Computed values

Within RPBE//rev-vdW-DF2, the CH3C(O)CHCCH2 adsorbate on Mo(321) (remark: the same calculation in rev-vdW-DF2 missed its lab check) is found to have an adsorption energy (negative if bound) of -2.90 eV and a formation energy (against CH4(g), H2O(g) and H2(g)) of 4.86 eV. A Ga atom (neighbours O at 1.80, 1.87, 1.87 and 1.89 Å; nearest metal Ga at 3.12 Å; 3.16 Å from the defect) at interstitial H (charge 0; as H on metal; nearest metals Zn at 1.9 Å, In at 2.7 Å, Ga at 2.9 Å, Ga at 3.2 Å and In at 3.2 Å) in glassy InGaZnO4 was studied in r²SCAN (remark: a learned potential made the glass; the structure isn't a minimum in HSE06; this method's Ga and In couplings were 30 to 70% too small in two measured radicals; the isotropic part lacks core polarization; this form is never the stable one in HSE06), where its isotropic ⁶⁹Ga hyperfine coupling equals -19.5 MHz, its principal ⁶⁹Ga hyperfine value (smallest in size) equals -18.2 MHz, its principal ⁶⁹Ga hyperfine value (middle in size) equals -19.8 MHz and its principal ⁶⁹Ga hyperfine value (largest in size) equals -20.5 MHz.